r2SCAN ΔSCF run on beta-Ga2O3 (space group C2/m), C on O's site next to Sn on Ga's site, charge +1, on the O site with 3 Ga at 1.84 to 1.94 Å and the Ga site with 6 O at 1.94 to 2.07 Å, atom: Sn with 5 O at 2.05 to 2.20 Å and 1 C at 2.09 Å, part of the defect (remark: such values missed their lab check, which had only other elements) finished: Sn 3d binding energy minus that of tin substituting for gallium in charge state +1 = -0.53 eV, initial-state contribution to the Sn 3d core-level shift relative to substitutional Sn on the Ga site in charge state +1 = -0.34 eV, final-state contribution to the Sn 3d core-level shift relative to Sn on the Ga site in charge state +1 = -0.19 eV
DFT (r2SCAN) run on beta-Si3N4 (space group P63/m), B on Si's site next to Hf on Si's site, in its lowest form at each charge (remark: not checked against measurements) finished: ΔV_rel (q = -1, E_F = E_V) = 5.0 Å^3, relaxation volume in charge state -1 with the Fermi level at the conduction band minimum = 2.7 Å^3, dE_f/dε_∥ ((001) biaxial strain, tension positive, charge state -1, E_F = E_VBM) = -83 meV/%, strain derivative of the defect formation energy for uniaxial stress along [100] (tensile strain positive), charge state -1, E_F at the VBM, minimum over defect orientations = -107 meV/%, max. dE_f/dε over orientations (uniaxial stress ∥ [100], tensile ε > 0, q = -1, E_F = E_VBM) = 24 meV/%
ωB97M-V/SMD//B3LYP-D4 run on the aqueous cleavage of the Si-N bond of Si(CH3)(NH2)2-NHSiH3 (a cluster model of SiCN) by HF2⁻ with NH4⁺, 3 further explicit waters, etchant at 1 mol/L, its parts already together, associative path (remark: this method missed its lab check) finished: E_elec(PC) rel. to isolated reactants = -121.9 kJ/mol
hybrid DFT (HSE06) run on an O vacancy near the interface of HfO2/SiO2 on Si(001), 2.3 Å into the amorphous SiO2 from interface 3, the second interface of SiO2 with HfO2, at a site bonded to 2 Si, Fermi level at the VBM of Si, against O2 molecules (remark: one site in one model; not converged with the cell's size; not checked against measurements) finished: formation energy (q = +1) = 6.73 eV
HSE06 + one-dimensional multiphonon theory run on cubic Y2O3 (space group Ia-3), aluminum dopant on an yttrium site, 6-fold O-coordinated Y site, mean distance 2.28 Å, total magnetic moment 1 μB for q = +1 and 0 μB for q = 0 (remark: the carrier changes its orbital on the way; the host also self-traps holes; from an extrapolated curve; such values missed their lab check badly, and real capture can be far faster) finished: direct NMP hole capture cross section, 300 K, charge state 0 = 2.8e-15 cm², direct NMP hole capture cross section, 150 K, charge state 0 = 4.3e-15 cm², direct NMP hole capture cross section, 450 K, charge state 0 = 2.1e-15 cm², direct multiphonon hole capture coefficient at 300 K for the defect in charge state 0 = 1.9e-08 cm³/s, thermal activation energy of σ_p near 300 K, hole capture by the defect in charge state 0 = -0.02 eV
LDA on r2SCAN+rVV10 geometries run on a free-standing (110) film of 6 cation layers cut from rutile (P42/mnm) TiO2, 2×1 cell, bare, doped with 2 N for O and 1 O vacancy per 38 Å² cell, dopants in the middle layers (remark: not checked against measurements) finished: dopant solution energy referenced to NH3 (taken up) and H2O (released) = 2.820 eV per N, magnitude of the doping-induced change in the vacuum-level step = 0.19 eV
DFT (r2SCAN) run on ZrO2 in the tetragonal P42/nmc structure with Ga replacing 6.25% of the cations, charge-balanced by vacancies on 1.56% of the O sites, film constrained in plane to the (111) net of the polar phase, biaxially strained by -1%, own lowest-energy orientation, alloy modeled by one Zr30Ga2O63 SQS (remark: the same calculation in r2SCAN+rVV10 missed its lab check; the polar phase is strongly distorted) finished: energy relative to the polar orthorhombic Pca2_1 film = -6.7 meV per formula unit
DFT (r2SCAN) run on WC (space group P-6m2), WC prototype, fully relaxed shear in the (10-10)[0001] slip system finished: bond distance r_W–C (bond with the largest elongation, shear strain 14%) = 2.448 Å, bond distance r_W–C (bond with the largest elongation, shear strain 15.1%) = 2.482 Å, bond distance r_W–C (bond with the largest elongation, shear strain 17.5%) = 2.560 Å
DLPNO-CCSD(T)/CBS//B3LYP-D4 plus ωB97M-V/SMD solvation run on the aqueous oxidation of the Si-H bond of Si(SiH3)2(OH)-H (a cluster model of silicon) by H2O2 with HF, 3 further explicit waters, etchant at 1 mol/L, its parts already together, an alternative to the lowest path found, multistep oxidation (remark: this method missed its lab check) finished: Gibbs free energy barrier at 25 °C (largest rise from the reactants or any preceding minimum) = 112.4 kJ/mol
r2SCAN molecular dynamics run on GaSb (space group F-43m), recoiling Sb atom, bonded to 4 Ga, 144-atom cell at 0 K, kicked along [-0.08 -1 -0.75], 33° from pointing at a bonded neighbour, on a line that passes 0.7 Å from the Sb atom 4.3 Å ahead, one trajectory after a recoil of 17.2 eV finished: potential energy relative to the perfect crystal at 75.79 fs = 8.31 eV, potential energy relative to the perfect crystal at 113.71 fs = 11.12 eV, potential energy relative to the perfect crystal at 173.84 fs = 13.11 eV, potential energy relative to the perfect crystal at 256.34 fs = 13.47 eV, potential energy relative to the perfect crystal at 383.84 fs = 11.73 eV, potential energy relative to the perfect crystal at 578.84 fs = 10.38 eV
optB88-vdW on rev-vdW-DF2 geometries run on bare NiAl(110) surface, ordered monolayer of the carboxylic acid C8H8O2 (R-COOH → RCOO* + ½ H2, R = benzyl) (remark: this kind of calculation missed its lab check) finished: packing density with the lower energy per molecule (3.46 vs. 4.33) = 3.46 molecules/nm²
LAK on r2SCAN geometries run on In2O3 in the amorphous phase, O atom (bonded to 4 In; 3.26 Å from the defect) at an O vacancy holding one H (charge +1; as H on metal; the missing O was bonded to 4 In; nearest metals In at 2.3 Å, In at 2.4 Å, In at 2.5 Å, In at 2.6 Å and In at 3.5 Å) (remark: such values missed their lab check; a learned potential made the glass) finished: ¹⁷O quadrupolar coupling constant C_Q = -0.71 MHz